Simulation summary

With r2SCAN and r2SCAN+rVV10, we obtain for BaSrAuP [F-43m] an electronic part of the relative permittivity (εel) of 15.6, an ionic dielectric constant ε_ion of 16.8, a n of 3.94, a double refraction of 0.000, a reflectivity below the band gap of 0.355 and an αel of 22.2 Å³ per formula unit.
Calculations on 3R-ZrCl2 [R3m] with r2SCAN and r2SCAN+rVV10 yield an electronic part of the relative permittivity (εel) of 8.85, an ionic dielectric constant ε_ion of 0.41, a n of 2.98, a double refraction of 1.450, a reflectivity below the band gap of 0.247 and an αel of 11.1 Å³ per formula unit.
With r²SCAN, we obtain for Ta₃O₆N [Cm] (remark: has imaginary modes) an electronic part of the relative permittivity (εel) of 5.20, a n of 2.28, a double refraction of 0.012, a reflectivity below the band gap of 0.152, an αel of 19.1 Å³ per formula unit and a maximum polar-mode LO frequency ωLO of 1039 1/cm.
Calculations on O'3-sodium nickel oxide [C2/m] with r2SCAN+U and HSE06 yield an electronic part of the relative permittivity (εel) of 5.02, an ionic dielectric constant ε_ion of 3.81, a n of 2.24, a double refraction of 0.837, a reflectivity below the band gap of 0.147 and an αel of 5.38 Å³ per formula unit.
Calculations on Sr₂Cr₂OSe₂F₂ [I4/mmm] with HSE yield an electronic part of the relative permittivity (εel) of 4.74, a n of 2.18, a double refraction of 0.229, a reflectivity below the band gap of 0.137 and an αel of 20.9 Å³ per formula unit.
Calculations on KCoPO4·H2O [Pc] with r2SCAN+U and HSE06 yield an electronic part of the relative permittivity (εel) of 2.61, an ionic dielectric constant ε_ion of 4.28, a n of 1.61, a double refraction of 0.055, a reflectivity below the band gap of 0.055 and an αel of 9.19 Å³ per formula unit.
Calculations on GSO (gadolinium oxyorthosilicate) with GGA-PBEsol yield an electronic part of the relative permittivity (εel) of 4.10, an ionic dielectric constant ε_ion of 11.8, a n of 2.03, a double refraction of 0.052, a reflectivity below the band gap of 0.115 and an αel of 12.4 Å³ per formula unit. Experimentally, it has a refractive index of 1.85 (298 K, Ce-activated).
With r²SCAN, we obtain for SrAsF₅ [Pbcm] an electronic part of the relative permittivity (εel) of 2.41, an ionic dielectric constant ε_ion of 10.4, a n of 1.55, a double refraction of 0.070, a reflectivity below the band gap of 0.047 and an αel of 7.93 Å³ per formula unit.